Calculated properties

Crystal, Symmetry, System, Functional, Remark, Result, measured
ScHf5, P-62m, -, r²SCAN, -, mass per unit volume 11.51 g/cm3; avg. NN distance rNN 3.123 Å; unit-cell parameter a 5.568 Å; lattice constant c 5.036 Å; mean nearest-neighbour (NN) distance of hafnium for a coordination number of 12 3.170 Å, -
Hf2InN, R3m, -, HSEsol, -, theoretical Eg 0.00 eV, -
Ti2NbMo5, C2/m, -, r²SCAN, -, theoretical Eg 0.00 eV, -
Hf2Ti3N4, P-3m1, -, OFR2, -, DOS within ~0.2 eV of EF 0.453 states/eV per atom, -
Sr2SiSe5, Cm, on the lattice of Ba2SiSe5, HISS, -, theoretical Eg 2.38 eV, -
ordered Sc0.5In0.25Al0.25N, R-3m, -, PET-OMAD-S (machine-learned potential), -, Voigt–Reuss–Hill shear modulus 116.0 GPa; Hill Young's modulus EH 292.7 GPa; single-crystal elastic constant C11 385.0 GPa; single-crystal elastic constant C12 125.8 GPa; single-crystal elastic constant C13 102.3 GPa; single-crystal elastic constant C33 409.4 GPa, -
Sr2CdSb2, Cmc21, +0.5% uniaxial strain along [001], AM05, -, atomic volume 33.1 Å3/atom, -
MgTlAs, P4/nmm, -, DFT-LDA, -, lowest q = 0 optical phonon frequency ν_opt (minus sign if imaginary) 47.09 cm^-1, -
Sc4As3Te, Cmmm, -, PET-MAD-S 1.6 (machine-learned potential), -, lowest q = 0 optical phonon frequency ν_opt (minus sign if imaginary) 89.94 cm^-1, -
CaMgSn, P63mc, -, PET-OMAD-S (machine-learned potential), without LO-TO splitting, maximum zone-center phonon frequency (no LO-TO splitting) 253 cm^-1, -
Zn6S4SeTe, P3m1, -, HSE, -, theoretical Eg 1.18 eV, -
Hf2PdTe3Se3, R3, -, MS-PBEl, doubtful: the gap is so narrow that the bands may be inverted, conduction-band effective mass 0.51 m_0, -
Tl2Al2SeTe3, P3m1, -, HSE, -, theoretical Eg 0.21 eV, -
15R-ZnS, R3m, -0.8% biaxial strain in the (0001) plane, r²SCAN, -, static dielectric constant 8.3, "unstrained ZnS (sphalerite, F-43m): static permittivity 8.3 (at 10^12 Hz)"
Al2SeSI2, P-1, -, DFT-LDA, doubtful: it relaxed to a cell whose proportions differ from the given one's by over 8%, ΔHf -1.03 eV atom⁻¹, -
InAlO3, R3m, -, PET-OMAD-S (machine-learned potential), -, B0 192 GPa, -